CdPb₂As₂ (0001) surface (R3̄m)
functional: r2SCAN+rVV10
surface energy: 0.3 J m⁻²

GaSn₂Sb (112̄1) surface (P3m1)
functional: r2SCAN+rVV10
surface energy: 0.7 J m⁻²

nickel beryllide (111) surface (P2₁3), spin-restricted
functional: r2SCAN meta-GGA
surface energy: 2.4 J m⁻²

Cr₃Mn₂ (100) surface (I4/mmm)
functional: r2SCAN+rVV10
surface energy: 2.1 J m⁻²

NaCu₂VO₄ (001) surface (I4̄2m)
functional: r2SCAN+U+rVV10
remark: may be polar
surface energy: 1.4 J m⁻²

BaCd2(AsO4)2 (R-3), (01-15) surface
functional: r2SCAN meta-GGA
surface energy: 0.5 J m⁻²

V6CSb2Te2 (R-3m), (0001) surface
functional: GGA-PBEsol
surface energy: 1.2 J m⁻²

V₅Fe₁₀Ga₄Si (310) surface (I4/m)
functional: r2SCAN meta-GGA
surface energy: 2.4 J m⁻²

Ba₄FeNbO₈ (101) surface (P2₁/c)
functional: r2SCAN+U
surface energy: 0.7 J m⁻²

CoPd₅Ge₃ (011) surface (Amm2)
functional: r2SCAN meta-GGA
surface energy: 1.4 J m⁻²

AlO(NO₃) (F4̄3m), (100) surface
functional: r2SCAN meta-GGA
surface energy: 0.1 J m⁻²

MnRuIrBe (110) surface (P4mm)
functional: r2SCAN meta-GGA
surface energy: 2.5 J m⁻²

Ba2Sr2MnFeTaWO12 (P-4), (110) surface
functional: r2SCAN meta-GGA
surface energy: 1.2 J m⁻²

MnPt₂ (107) surface (I4/mmm)
functional: r2SCAN meta-GGA
surface energy: 1.8 J m⁻²

AlPO4 (P42/m), (112) surface
functional: r2SCAN meta-GGA
remark: perhaps lowered by a distortion
surface energy: 0.6 J m⁻²

ZrMnNi (001) surface (Amm2)
functional: r2SCAN meta-GGA
surface energy: 2.1 J m⁻²

Fe₃CoAl₄ (001) surface (P4/mmm)
functional: r2SCAN meta-GGA
surface energy: 2.7 J m⁻²

Ho₃Ru₃InGa₈ (110) surface (Pm3̄m)
functional: r2SCAN meta-GGA
surface energy: 1.4 J m⁻²

Fe₃Ge (110) surface (Pm3̄m)
functional: r2SCAN meta-GGA
surface energy: 2.1 J m⁻²

AuRhO₂ (101̄7) surface (R3̄m)
functional: r2SCAN meta-GGA
remark: perhaps lowered by a distortion
surface energy: 1.5 J m⁻²

Lu₃RhO₆ (213̄4) surface (R3̄)
functional: r2SCAN+rVV10
surface energy: 1.8 J m⁻²

Rb₂KI₂ (113) surface (P4/nmm)
functional: r2SCAN+rVV10
surface energy: 0.2 J m⁻²

MnFeSi₂ (001) surface (P2₁)
functional: r2SCAN meta-GGA
surface energy: 1.9 J m⁻²

Mn5BeB2 (I4/mcm), (112) surface
functional: r2SCAN meta-GGA
surface energy: 2.6 J m⁻²